Simulation summary

MACE-MPA-0 (machine-learned potential) run on triclinic HfZr3O8 (P1, No. 1) finished: bulk modulus = 191 GPa
DFT (r2SCAN) run on monoclinic Ta5Pt (C2/m, No. 12), +1.5% (100) biaxial strain, out-of-plane dimension fixed finished: average distance from each atom to its closest neighbor = 2.849 Å, shortest Ta–neighbor distance in the first coordination shell = 2.845 Å, d_max from Ta to its first coordination shell = 3.423 Å
MACE-MPA-0 (machine-learned potential) run on orthorhombic MgRuGa (Pmmm, No. 47), biaxially strained by +1.6% in the (100) plane (remark: without LO-TO splitting) finished: highest-frequency Γ mode without LO–TO splitting = 253 cm⁻¹
PET-MAD-S 1.6 (machine-learned potential) run on monoclinic Mg2PbHg3Se3Te3 (Cm, No. 8) finished: bulk modulus = 35 GPa
r²SCAN+D3(BJ) run on F (I4/m), at 1 GPa (remark: doubtful) finished: lattice parameter a = 8.783 Å, lattice parameter c = 2.908 Å, mass density = 2.251 g/cm3, average distance from each atom to its closest neighbor = 1.400 Å, shortest F–neighbor distance in the first coordination shell = 1.400 Å, d_max from F to its first coordination shell = 1.400 Å [experimental value: F2 (solid) at ambient pressure: density 1.9 g/cm³]
DFT (LDA) run on SrPt5 (P6/mmm), +2.4% biaxial strain in the (10-10) plane, other dimensions held finished: D(E) averaged from about 0.2 eV below to about 0.2 eV above EF = 0.681 states/eV per atom
SevenNet-l3i5+D3(BJ) (machine-learned potential) run on YNbO4 (Cmmm) finished: VRH shear modulus G = 66.27 GPa, Hill-averaged Young's modulus = 176.4 GPa, Poisson's ratio (Hill) = 0.331, longitudinal sound velocity vl (polycrystalline) = 7.230 km s⁻¹, transverse wave speed cT in a polycrystalline solid = 3.635 km s⁻¹, θD from the mean sound velocity = 508.9 K
DFT (LDA) run on tetragonal In2PBi (I-42d, No. 122) finished: formation energy per atom = -0.08 eV atom⁻¹